Computed values

Compound, Symmetry, System, Functional, Surface formation energy [J m⁻²]
TaW (100), Cmmm, 8.0 Å slab, PET-MAD-S 1.6 (machine-learned potential), 3.5